Simulation summary

InGa2N3 [P63mc], +2% uniaxial strain along [11-20] by PET-OMat-S (machine-learned potential) => mean atomic volume 13 Å3/atom
orthorhombic MoNbSe₄ [Cmmm, orthorhombic] by SevenNet-l3i5 (machine-learned potential) => mean atomic volume 23 Å3/atom